Computed values

At the r2SCAN+rVV10 level, hexagonal wurtzite Al0.75Sc0.25N with a cation-site Si fraction of 2.08% and an anion-site C fraction of 2.08% (stress-free, one quasi-random Al35Sc12SiCN47 cell, uniform polarization reversal through the layered hexagonal structure) shows a V‡ per cation site of 21.35 Å^3, a c/a ratio at the saddle point of 1.291 and a theoretical band gap E_g (at the transition state) of 2.22 eV.
According to transition-state theory on RPBE//r2SCAN+rVV10, the etch step (*Si)3Si• + C2F6(g) → (*Si)3SiF + CF3(CF2)(g) (the dangling bond taking F from C2F6) on H-covered Si(111) with one adatom bound to each topmost Si (1.15 nm² cell) (remark: r2SCAN+rVV10 missed its lab check on barriers; semilocal DFT tends to lower or remove radicals' barriers) has a log10 of the elementary-step rate per free surface site in s⁻¹ from the gas at p = 1 Torr and T = 25 °C of -16.0, a log10 of the elementary-step rate per free surface site in s⁻¹ from the gas at p = 1 Torr and T = 250 °C of -8.1 and a log10 of the elementary-step rate per free surface site in s⁻¹ from the gas at p = 1 Torr and T = 600 °C of -3.7.
At the optB86b-vdW level, a vertical stack of monolayer PtS2 (top) and polar monolayer α-In2Se3 (bottom) (2×2 on √3×√3 cells, rotated by 30°, the polar layer strained to fit, as the polar layer's dipole switches from away from PtS2 to toward it) (remark: not checked against measurements; sensitive to the choice of valence shells) shows an energy change ΔE of 0.83 meV Å⁻².
At the r2SCAN+rVV10 level, Na+Sc co-substituted ZnO in the zinc blende structure (cation site fractions: Na 25%, Sc 25%) (stress-free, one quasi-random Zn24Na12Sc12O48 cell) shows an ECN(O) of 3.6 and an average length of bonds to O of 2.004 angstrom.
According to PBE0-D3(BJ)/SMD//B3LYP-D4 with no outer waters, the reaction [Cu(H2O)4]⁺ + C7H3NO4²⁻ ⇌ [Cu(C7H3NO4)(H2O)]⁻ + 3 H2O in aqueous solution (ligand, in any protonation state: dipicolinate) (remark: the same calculation in ωB97M-V/SMD missed its lab check; the method's mean absolute error on like measurements is 10.0 log units) has a common logarithm of the equilibrium binding constant at 25 °C of 14.6.
At the r2SCAN+rVV10 level, α-PbO2-type TiO2 with 1 Mg for Ti and 2 Sb for Ti in 16 formula units (lowest arrangement found, stress-free, space group C2) (remark: not checked against measurements; the α-PbO2-type cell's phonons weren't tested) shows a mean Ti–X distance (X = bonded atom) of 1.942 angstrom, an effective co-ordination number of titanium of 5.5, a mean Mg–X distance (X = bonded atom) of 2.054 angstrom, an effective co-ordination number of magnesium of 5.9, a mean Sb–X distance (X = bonded atom) of 1.977 angstrom and an effective co-ordination number of antimony of 6.
According to r2SCAN + transition-state theory with a kT/h prefactor, a Si dangling bond (backed by two Si and one Ge, a model of the Pb1 centre) near the interface of SiO2 on pseudomorphic Si0.5Ge0.5(001) with the in-plane lattice constant of Si (1.0 Å into the Si0.5Ge0.5 from interface 1, total charge 0, reaction: Si• + H2O → Si-OH + H) (remark: one path at one site in one model; the released atom ends up bonded, not free; an end point may not be fully relaxed; not checked against measurements) has a log10 k_f (k_f in s⁻¹, ZPE-corrected) at 125 °C of -6.3 and a log10 k_f (k_f in s⁻¹, ZPE-corrected) at 400 °C of 1.8.
At the HSE06 level, Sb on Hf's site in HfSiO4 (space group I41/amd) (net spin 1 μB at charge 0 and 0 μB at charge -1) (remark: one charge is never the lowest (negative U)) shows a (0/-) thermodynamic transition level above the valence band edge of 3.15 eV and a (0/-) thermodynamic transition level below the conduction band edge of 4.09 eV.
According to r2SCAN molecular dynamics, the recoil ejection of O from the surface of fluorinated anatase TiO2(101), with 5.2 terminal F and 5.2 bridging F per nm² (kick along the outward normal to the O atom, which has 3 O-Ti bonds to the surface and lies 1.99 Å below the highest atom, 1.16 nm² cell at 0 K, one trajectory after a recoil of 11.64 eV) has an instantaneous restoring force experienced by O at time 4.6 fs of 3.36 eV/Å, an instantaneous restoring force experienced by O at time 9.59 fs of 6.76 eV/Å, an instantaneous restoring force experienced by O at time 14.62 fs of 7.89 eV/Å, an instantaneous restoring force experienced by O at time 22.68 fs of 2.57 eV/Å, an instantaneous restoring force experienced by O at time 32.88 fs of 1.90 eV/Å and an instantaneous restoring force experienced by O at time 43.87 fs of 1.32 eV/Å.
At the PBEsol on rescaled r2SCAN geometries level, a free-standing (100) nanofilm (thickness 1.07 nm) of Cu (space group Fm-3m) (6 atomic layers, with 7.8 N atoms/nm² adsorbed in an ordered layer on the top face, 300 K, current along [001]) (remark: not checked against measurements) shows a ballistic conductance divided by width (G_b/W) of 9.00 G₀/nm, a ballistic conductance normalised to cross-sectional area of 0.652 ×10¹⁵ S/m², a ballistic conductance per unit area relative to bulk of 0.583, a fraction of bulk conductivity at the same constant scattering time of 0.459 and a ballistic conductance relative to the clean film along the same crystal direction of 0.639.
At the PBEsol level, In solute at the (11-24)[1-100] symmetrical tilt grain boundary in hcp Ru (one solute atom per 0.65 nm²) (remark: only its sign in r2SCAN was checked against measurements) shows a Rice-Wang change in cleavage work per impurity atom (negative when embrittling), impurity at its minimum-energy site on either cleaved surface of -1.92 eV.
At the RPBE//rev-vdW-DF2 level, the reaction Ir(C2H4)2(acac)* → Ir(CH3C(O)CC(CH3)O)(C2H4)2* + H* on Ir(111) precovered with 7.4 Si per nm² (1.61 nm² cell, acac: acetylacetonate) shows a transition-state energy relative to the adsorbed reactant of 1.37 eV and a saddle-point energy with respect to the gaseous reactant of 0.22 eV.
At the rev-vdW-DF2 level, the reaction SiH2N(C(CH3)(NCH3))(CH3)* → Me-amd* + SiH2* on Ni/Si-terminated NiSi(010) (axes b < a < c) (Me-amd: N,N'-dimethylacetamidinate) shows a N-Si separation at the saddle point for the dissociating bond of 2.60 angstrom, a modulus of the imaginary harmonic frequency of the transition structure on a rigid slab of 105 1/cm, a q_ads(TS), net Bader charge of -1.73 e and a ΔE_ZPE‡ for the forward reaction of -0.05 eV.
According to r2SCAN, an In atom (bonded to 5 O; to 6 O without the defect; 2.80 Å from the defect) at an O vacancy holding two H (charge +2; as one H on metal and a hydroxyl; the missing O was bonded to 3 In and 1 Zn; nearest metals Zn at 1.8 Å, In at 2.2 Å, In at 2.3 Å, In at 2.8 Å and In at 3.0 Å) in amorphous In-Zn-O with In:Zn = 1:1 (remark: such values missed their lab check, which had only other elements; a learned potential made the glass) has a ¹¹⁵In nuclear quadrupole coupling constant (C_Q) of 155 MHz and an electric field gradient asymmetry parameter of 0.24.
At the r2SCAN-D4/SMD//B3LYP-D4 with no outer waters and a literature proton hydration energy level, [Ga(C3H4N2)2(H2O)4]3+ = [Ga(C3H4N2)2(OH)(H2O)3]2+ + H+ (aqueous) (ligand, in any protonation state: pyrazole) (remark: the same calculation in ωB97M-V/SMD missed its lab check; the method's mean absolute error on like measurements is 4.0 log units) shows a pK_a at 25 °C of -2.3.
At the HSE06 level, interstitial W in Zn4SeS3 (space group P-43m) (an ordered alloy) shows a minimum W–S interatomic distance in charge state +3 of 2.57 angstrom, a minimum W–S interatomic distance in charge state +2 of 2.60 angstrom, a minimum W–Zn interatomic distance in charge state +1 of 2.60 angstrom, a minimum W–S interatomic distance in charge state 0 of 2.36 angstrom and a minimum W–S interatomic distance in charge state -1 of 2.42 angstrom.
At the harmonic transition-state theory on RPBE//rev-vdW-DF2 level, the reaction Mo((CH3)3CN)2(N(CH3)2)2(NH3)* → Mo((CH3)3CN)2(N(CH3)2)2(NH2)* + H* on Mo/N-terminated β-Mo2N(001) (remark: the program warned about an electronic state; a much lower path may exist) shows a log₁₀ of the forward rate constant k_f (s⁻¹) at 200 °C of -3.4, a log₁₀ of the forward rate constant k_f (s⁻¹) at 300 °C of -0.3 and a log₁₀ of the forward rate constant k_f (s⁻¹) at 400 °C of 1.9.
According to DD-r2SCAN, the vacancy-O pair (VF–OF) in CaF2 (space group Fm-3m) (in its lowest form at each charge) (remark: the supercell may bias an open shell's anisotropy; not checked against measurements) has a minimum dE_f/dε over defect orientations for biaxial tensile strain in the (001) plane, q = -1, E_F at the VBM of -60 meV/%, an upper bound over defect orientations of the formation energy change per unit tensile biaxial strain in the (001) plane, charge -1, Fermi level at VBM of -48 meV/%, a strain sensitivity of the defect formation energy under [110] uniaxial tensile stress, signed minimum over orientations (q = -1, Fermi level at VBM) of -19 meV/% and a maximum strain derivative of the defect formation energy over orientations, uniaxial tension along [110], charge state -1, Fermi level at the VBM of -14 meV/%.
According to r2SCAN, the Zr-N pair (ZrAl–NO) in α-Al2O3 (space group R-3c) (charge -1, C1 symmetry) has an average N–Al bond length over 2 bonds to the defect N of 1.835 angstrom and a net spin magnetic moment of 1 μ_B.
At the ωB97X-V level, the pre-reaction complex of the gas-phase oxidative addition Ru(C6H6) + SiHCl3 → RuH(SiCl3)(C6H6) (triplet) shows a q_Hirshfeld (first reactant fragment) of 0.03 e and an excess of spin-up over spin-down electrons on the first reactant's atoms of 2.00.
At the HSE06 level, N on O's site next to interstitial Na in α-quartz SiO2 (space group P3221) (charge -1, spin 1/2, about C1 symmetry, nucleus: O with 2 Si at 1.60 to 1.66 Å, 1.66 Å from the atom with the most spin) (remark: this charge is never the stable one) shows a principal component of A(¹⁷O) with the smallest absolute value of -26.5 MHz, a principal component of A(¹⁷O) with the second-largest magnitude of -26.8 MHz, a ¹⁷O A-tensor eigenvalue of largest magnitude of -39.1 MHz and a core contribution to the ¹⁷O Fermi contact term of 2.64 MHz.
According to ωB97M-V//r2SCAN+rVV10, the reaction Hf* + 4 F* + Hhfac(g) → Hf vacancy + HfF3(hfac)(g) + HF(g) at a top Hf atom (originally bonded to 6 F) on (-111) HfF4 surface (1.78 nm² cell) (remark: r2SCAN+rVV10 missed its lab check on which materials etch) has an energy of the overall reaction per atom removed of 2.77 eV.
According to r2SCAN, a free-standing 0.98 nm diameter [2-1-10] nanowire of Pd2Al3 (space group P-3m1) (20 atoms per repeat, as Al12Pd8) (remark: this method missed its lab check on elements' work functions) has a workfunction ϕ of 4.26 eV.
At the r2SCAN+rVV10 level, a single Zn adatom on bare NiAl(110) (remark: this method missed its lab check on barriers; a lower route may have been missed) shows a minimum activation energy for surface diffusion by hopping of 0.394 eV and an activation energy for adatom hopping in the second easiest direction of 0.527 eV.
At the r2SCAN level, a vacancy of Ge next to interstitial O in zinc-blende SiGe (space group F-43m) (an ordered alloy, net spin 0 μB at charge 0 and 1 μB at charge -1, in a metastable form at charge -1) (remark: such values missed their lab check) shows an emission linewidth at 0 K for electron capture by the 0 charge state of 0.09 eV and an emission FWHM at 0 K for hole capture in charge state -1 of 0.08 eV.
According to r2SCAN + Landauer transport, Ag solute at the bcc Mo Σ17(530)[001] STGB (substituting for Mo, 3.46 solute atoms per nm²) (remark: this method missed its lab check on pure metals' clean boundaries; may not be converged) has a Δγ_GB (specific resistance change from the clean GB) of 0.065 fΩ m², an area-specific resistance of 0.925 fΩ m², a R̄ of 52.6 % and a Landauer conductance per unit cross-sectional area of 0.5685 ×10¹⁵ S/m².
According to HSE06, a Si dangling bond (backed by three C) with added SH near the interface of SiO2 on the polar faces of 4H-SiC (model 3) (0.7 Å into the 4H-SiC from interface 1, the Si face, (0001), of 4H-SiC against SiO2) (remark: one site in one model; its depth differs with its charge) has a spin-only total magnetic moment of the supercell, charge state 0 of 0.00 μ_B.
According to RPBE//rev-vdW-DF2, the reaction cyclo[C(CH3)(NCH3)N(CH3)SiH]* → SiHN(C(CH3)(NCH3))(CH3)* on Ni(111) has a transition-state energy relative to the adsorbed reactant of 0.39 eV.
According to RPBE, W at the coincidence heterointerface of Cu(111) on Si-terminated 3C-SiC(111) (one solute atom per 0.72 nm², matched at 13:9 surface cells, rotated by 13.9°, SiC strained by -1.4% and -1.4%) (remark: not checked against measurements; an idealized interface, with no sites tried inside the SiC) has a lowest segregation energy, referenced to a substitutional site in bulk Cu (negative values favour segregation) of -1.05 eV.
At the r2SCAN with HSE06 band edges level, a C-for-Zn substitution (CZn) in ordered Mg0.25Zn0.75Se (space group P-43m) (an ordered alloy) (remark: a charge may not be stable) shows a lowest thermodynamically stable charge state of -3 e.
According to r2SCAN, an In atom (bonded to 5 O; 3.20 Å from the defect) at an O vacancy (charge +2; the missing O was bonded to 2 In, 1 Ga and 1 Zn; nearest metals In at 2.5 Å, Zn at 2.5 Å, In at 2.6 Å, Ga at 3.1 Å and Ga at 3.1 Å) in amorphous In-Ga-Zn oxide (In:Ga:Zn = 3:2:1) (remark: such values missed their lab check, which had only other elements; a learned potential made the glass) has a ¹¹⁵In nuclear quadrupole coupling constant (C_Q) of -154 MHz and an electric field gradient asymmetry parameter of 0.43.
According to ωB97M-V//ωB97X-D3(BJ), the gas-phase protolysis Co(EtCp)2 + HCl → Co(EtCp)Cl + EtCpH (EtCpH: 1-ethylcyclopentadiene) (remark: this method missed its lab check on activation energies; DFT didn't confirm the whole path) has a transition-state enthalpy at 298 K relative to the separated reactants, doublet path, step 2 of 2 of 78.1 kJ mol⁻¹.